First-principles data

[RPBE ΔSCF on r2SCAN+rVV10 geometries] pristine Ta(110), surface Ta atom (bonded to 10 Ta, and to O of the adsorbate; level with the adsorbate-free surface's top heavy atom; one of 2 alike) beside intact adsorbed acetic acid, coverage 0.81 per nm² (remark: at best metastable, as a reacted form is lower): Ta 4f7/2 BE (vs. EF, one-point calibration to experiment) = 22.20 eV, Ta 4f7/2 binding energy shift relative to the substrate peak = 0.64 eV
[r2SCAN ΔSCF on r2SCAN+rVV10 geometries] bare, distorted (100) surface of cubic TaN, surface Ta atom (bonded to 5 N, and to C of the adsorbate; 0.6 Å below the adsorbate-free surface's top heavy atom; one of 2 alike) beside reacted CF (split into C (on N and Ta) and F (on Ta)), coverage 0.65 per nm² (remark: its lab check passed, but had no case like this; the thin slab distorts; the surface is metastable, as it has a lower form; the slab is probably too thin, so it may be 0.4 eV off; its calibration, in a metal, may not carry over; other products may be lower): Ta 4f7/2 BE (vs. EF, one-point calibration to experiment) = 24.04 eV